Calculated properties

Compound; Symmetry; Case; Method; Result
Cd3Cu3P4; No. 111; at a pressure of 2 GPa; DFT-LDA; volume 17.8 Å³/atom
MnFeCo2; No. 10; (010)-plane biaxial strain: -1.2%; DFT (PBEsol); net moment 1.98 μB/atom